{"formula": "a free-standing (101) film of 6 cation layers cut from rutile (P42/mnm) TiO2", "case": "2×1 cell, with 1 × (O replaced by 2 Cl) on each face per 50 Å² cell", "xc": "one-shot HSE06 on r2SCAN+rVV10 orbitals and geometries", "remark": "not checked against measurements; these methods wrongly put other TiO2 phases below rutile", "energy above bulk rutile (P42/mnm) plus free HCl and H2O at 0 K [meV per cation]": 177.6}